| Crystal | Symmetry | System | Theory | Volume [Å³/atom] |
|---|---|---|---|---|
| Cu2CdGeSe4 | Fmm2 | - | DFT-PBEsol | 22.7 |
| Co4N | Pm-3m | +1% uniaxial strain along [001] | SCAN | 10.2 |